Within DFT-HSE06, ZrIrGe (space group #187) is found to have a volume of 16.5 Å³ per atom. Mo$_2$BP (space group #194) was studied in OFR2, where its volume equals 12.8 Å³ per atom.